Computed values

Crystal  Symmetry  System  Theory  Remark  Result
α-cristobalite SiO2(101) with 4.9 single silanols per nm²  -  gain peak (mostly the O-H stretch of weakly hydrogen-bonded OH bonded to Si; the 2nd highest in wavenumber of 3 such) in the infrared difference spectrum (after less before, reacting groups only, field normal to the surface, 20 cm-1 line width) of the step O-MoOCl3* + H → O-MoOCl2* + HCl (earlier: MoOCl4 binds at O-H and loses Cl as HCl), 1.6 nm² cell  r2SCAN+rVV10  such values missed their lab check in r2SCAN+rVV10; the product may have lower forms  harmonic frequency ω 3734 cm⁻¹
hafnon (hafnium silicate)  -  B–Ti defect pair (B_Si–Ti_Hf), charge 0, spin 1/2, about Cs symmetry, nucleus: Hf with 8 O at 2.09 to 2.31 Å, 2.31 Å from the atom with the most spin  r2SCAN on HSE06 geometries  a lower, rearranged state exists  ∫(ρ↑ − ρ↓) dV over the atom's Voronoi cell -0.010 electrons
beta-Ga2O3  C2/m  Fe on Ga's site next to S on O's site, in its lowest form at each charge  r2SCAN meta-GGA  the supercell may bias an open shell's anisotropy; not checked against measurements  lowest eigenvalue of the elastic dipole tensor in charge state 0 (positive for lattice expansion) 11.7 eV; intermediate principal elastic dipole component, charge 0 (sign convention: positive = expansive) 13.9 eV; largest eigenvalue of the defect force-dipole tensor at charge 0 (positive when the defect expands the lattice) 19.4 eV
MoSi2 (molybdenum disilicide)  I4/mmm  unsupported 0.59-nm-thick nanosheet with (101) faces, made, 6-atomic-layer slab, Si-terminated on both sides, unrelaxed spacing of 0.99 Å to the subsurface Mo layer, ordered N adlayer of 7.4 atoms/nm² on the top surface  RPBE on rescaled r2SCAN geometries  this method missed its lab check on elements' work functions; partly reconstructed from the ideal cut  mean work function φ (upper and lower surfaces) 4.69 eV
p(2×2) buckled-dimer reconstruction of clean Si(100)  -  band of the symmetric Hf-C stretch of CH bonded to two C and Hf (one mode per cell) at the reacting site after the step HfCp(NMe2)3 → Hf(C5H5)(NMe2)2* + NMe2*, A_cell = 1.2 nm²  r2SCAN+rVV10  not checked against measurements; the product may have lower forms  IIR per cell (E ⊥ surface) 0.3 km/mol
Cu  Fm-3m  ordered alloy with Pd on 1 of 16 Cu sites, neutral Cu15Pd cell of symmetry Im-3m, in tension along [110], other stresses relaxed  r2SCAN meta-GGA  -  ε_trans along [001] at ε_axial = +10% -9.9 %
unsupported (101) nanosheet comprising 6 cationic layers of t-Hf0.5Zr0.5O2 (P42/nmc)  -  indexed on a 3.6 × 3.6 × 5.2 Å cell, Hf and Zr in alternate planes, with 2 H2O taken up on each face, doped with 2 N for O and 1 O vacancy per 45 Å² cell, dopants in the outermost cation layer at the face with the higher vacuum level before doping  PBEsol on r2SCAN+rVV10 geometries  not checked against measurements; sensitive to the arrangement of H  change in the vacuum-level step ΔE_vac due to doping (high-E_vac minus low-E_vac surface, labeled before doping) -0.60 eV
amorphous In-Ga-Zn-O (In:Ga:Zn = 1:1:4)  -  O atom (bonded to 1 In and 3 Zn; 3.66 Å from the defect) at interstitial H (charge +1; as a hydroxyl; nearest metals Zn at 2.4 Å, Zn at 2.4 Å, Zn at 2.5 Å, Zn at 2.7 Å and In at 2.7 Å)  r2SCAN meta-GGA  not checked against measurements; a learned potential made the glass; without the cell's charged background, about 0.2 eV higher per unit of positive charge; with the core hole its sign may differ  O 1s BE shift (initial state only) vs. mean O BE of the defect-free film 0.28 eV; initial-state contribution to the O 1s binding energy shift, referenced to the same atom with no defect present 0.05 eV
amorphous In-Ga-Zn oxide (In:Ga:Zn = 3:2:1)  -  O atom (bonded to 2 In, 1 Ga and 1 Zn; to 1 In, 1 Ga and 1 Zn without the defect; 3.47 Å from the defect) at interstitial H (charge +1; as a hydroxyl; nearest metals In at 2.5 Å, Zn at 2.5 Å, Zn at 2.8 Å, In at 2.9 Å and In at 3.0 Å)  r2SCAN meta-GGA  such values missed their lab check; a learned potential made the glass  C_Q (e²qQ/h) of ¹⁷O 3.10 MHz; quadrupole asymmetry parameter η 0.74
single Cl atom adsorbed on Mg(0001)  -  -  DFT (PBEsol)  the same calculation in r2SCAN+rVV10 missed its lab check on barriers  minimum activation energy for surface diffusion by hopping 0.137 eV
fluorinated monoclinic HfO2(-111), with 18.3 F per nm², after adding 6.1 HF per nm²  -  one impact of a neutral 50 eV Ar atom, impacting along the normal, with in-plane distances of 1.12 Å from H (2.2 Å below the surface top) and 0.58 Å from O (2.9 Å below the surface top), at 0 K  r2SCAN molecular dynamics  one trajectory, not a mean  Ar projectile depth at deepest penetration (from the topmost host atom, positive downward) 3.55 Å; projectile–F distance of closest approach 1.82 Å; projectile–H distance of closest approach 1.53 Å; projectile–Hf distance of closest approach 1.75 Å; projectile–O distance of closest approach 1.49 Å
alpha-quartz germanium dioxide  -  Al–N defect pair (Al_Ge–N_O), most stable geometry for each charge state  DD-r2SCAN  its two charges lie on unlike sites or axes; not checked against measurements  donor level (+1/0) above Ev 3.05 eV